First-principles data

Within PBEsol, rhombohedral KNbO3 (space group R3m) is found to have a lowest optical phonon frequency at Γ (imaginary shown as negative) of 179.3 1/cm and an average ε∞ of 5.548. When KNbO3 (Amm2) is measured, the electronic permittivity is 4.5 (single crystal, at 1060 nm, square of refractive index at 1.06 um).
GeSi2 (space group P3m1) (biaxial ε∥ = -1.6%, (11-20) plane) was studied in Tersoff (force field), where its lowest optical phonon frequency at Γ (imaginary shown as negative) equals 103.7 1/cm.
A sheet of CoBr2 was studied in PBE (remark: not the ground state; doubtful), where its lowest optical phonon frequency at Γ (imaginary shown as negative) equals 36.58 1/cm.
wurtzite Si0.5Ge0.5 was studied in PBE, where its lowest optical phonon frequency at Γ (imaginary shown as negative) equals 70.58 1/cm.
GdYN2 (space group P-6m2) (at a pressure of 15 GPa) was studied in PET-OMat-S (machine-learned potential), where its lowest optical phonon frequency at Γ (imaginary shown as negative) equals 151.6 1/cm.
Within MACE-MPA-0 (machine-learned potential), RbCeOSe (space group Pmm2) is found to have a lowest optical phonon frequency at Γ (imaginary shown as negative) of 46.29 1/cm.
SnGeSe4 (space group P-3m1) was studied in PBE+D3(BJ), where its lowest optical phonon frequency at Γ (imaginary shown as negative) equals 31.49 1/cm.
Sr3ZrTiO7 (space group I4mm) was studied in MACE-MPA-0 (machine-learned potential), where its lowest optical phonon frequency at Γ (imaginary shown as negative) equals -196.7 1/cm.
spinel CdCr2S4 (biaxial ε∥ = +2.25%, (001) plane) was studied in r2SCAN, where its lowest optical phonon frequency at Γ (imaginary shown as negative) equals 88.81 1/cm.
Within PBEsol, TiNbAlC (space group P-6m2) (uniaxial strain ∥ [0001]: +3%, transverse dimensions constant) is found to have a lowest optical phonon frequency at Γ (imaginary shown as negative) of 82.32 1/cm.
Within PBE, GeO2 (space group R32) is found to have a lowest optical phonon frequency at Γ (imaginary shown as negative) of -72.18 1/cm.
ordered Zn0.5Hg0.5S (space group P-4m2) was studied in PBE+D4, where its lowest optical phonon frequency at Γ (imaginary shown as negative) equals 41.04 1/cm.
Within r2SCAN, In2AlGaP3As (space group Pmm2) (at a pressure of 1 GPa) is found to have a lowest optical phonon frequency at Γ (imaginary shown as negative) of 67.41 1/cm, an average ε∞ of 9.280 and a long-wavelength index of refraction (isotropic average) of 3.046.
Within PBEsol, Nb2RuCu (space group P4/mmm) is found to have a lowest optical phonon frequency at Γ (imaginary shown as negative) of 117.8 1/cm.
Within PBEsol, C40 CrSi2 (space group P6222) (at a pressure of 4.5 GPa) is found to have a lowest optical phonon frequency at Γ (imaginary shown as negative) of 207.8 1/cm.
Within r2SCAN, MgZnPI (space group P3m1) is found to have a lowest optical phonon frequency at Γ (imaginary shown as negative) of 56.42 1/cm.
Within GFN1-xTB (tight binding), 1T-PtS2 (space group P-3m1) (remark: doubtful: it relaxed to a cell whose proportions differ from the given one's by over 8%) is found to have a lowest optical phonon frequency at Γ (imaginary shown as negative) of -248.5 1/cm.
Within SevenNet-0 (machine-learned potential), CuSbTe2 (space group P-4m2) is found to have a lowest optical phonon frequency at Γ (imaginary shown as negative) of 35.03 1/cm.
rutile (TiO2) (biaxial ε∥ = -1.5%, (100) plane) was studied in LDA, where its lowest optical phonon frequency at Γ (imaginary shown as negative) equals 119.3 1/cm.
ScGa2AlN4 (space group P-42m) was studied in SevenNet-l3i5+D3(BJ) (machine-learned potential), where its lowest optical phonon frequency at Γ (imaginary shown as negative) equals 171.6 1/cm.
Within PBEsol, ordered Si0.5Ge0.25Sn0.25 (space group Pmm2) is found to have a lowest optical phonon frequency at Γ (imaginary shown as negative) of 70.22 1/cm.
AgNiCu2 (space group P4mm) was studied in PBEsol, where its lowest optical phonon frequency at Γ (imaginary shown as negative) equals 114.9 1/cm.
Ag2NiSn (space group Fm-3m) was studied in PBEsol, where its lowest optical phonon frequency at Γ (imaginary shown as negative) equals 107.2 1/cm.
Within MACE-MPA-0 (machine-learned potential), InAl3SbAs3 (space group R3m) is found to have a lowest optical phonon frequency at Γ (imaginary shown as negative) of 23.53 1/cm.